Computed values

- orthorhombic V₃PdPt₄ intermetallic (Pmmm, orthorhombic): r2SCAN net magnetization 0.00 Bohr magnetons per atom
- tetragonal Fe₆AlSn intermetallic (P4/mmm, tetragonal): r2SCAN ε2^inter(0.5 eV) 50, ε2^inter(0.75 eV) 30, ε2^inter(1 eV) 18, ε2^inter(1.25 eV) 19, ε2^inter(1.5 eV) 17, ε2^inter(2 eV) 15
- orthorhombic WK₃OS₃Cl (Pca2₁, orthorhombic): HSE06 computed smallest direct gap 3.41 eV, computed Eg (with SOC) 3.39 eV, computed Eg^dir (with SOC) 3.39 eV
- triclinic Pd₁₃Cu₂ intermetallic (P-1, triclinic): r2SCAN single-crystal elastic constant C11 271 GPa, single-crystal elastic constant C12 130 GPa, single-crystal elastic constant C13 143 GPa, single-crystal elastic constant C22 284 GPa, single-crystal elastic constant C23 128 GPa, single-crystal elastic constant C33 272 GPa